According to GGA-PBE, ordered GeSn$_{1.5}$Si$_{0.5}$N$_{4}$ (space group Cm) has a Si–neighbour distance averaged over the 4 closest atoms of 1.950 angstrom and a Sn–neighbour distance averaged over the 4 closest atoms of 2.119 angstrom.

According to rev-vdW-DF2, a tantalum dopant on a tungsten site (Ta$_\text{W}$) in ordered W$_{0.5}$Mo$_{0.5}$Se$_{1.5}$Te$_{0.5}$ (space group P3m1) (1-in-4 replacement) has an energy of substitution of -0.56 eV.

According to LDA, YScAlN3 (space group Pmmm) (remark: doubtful: it includes the strain energy of another functional's geometry) has a ΔH$_{mix}$ relative to YSc$_{2}$N$_{3}$ (Pmmm) and YAl$_{2}$N$_{3}$ (Pmmm) of 16.10 meV atom⁻¹.

At the optB86b-vdW level, C15 ZrV$_{2}$ (space group Fd$\bar{3}$m) shows an electronic DOS in a window of about ±0.4 eV centered on the Fermi energy of 1.838 states/eV per atom.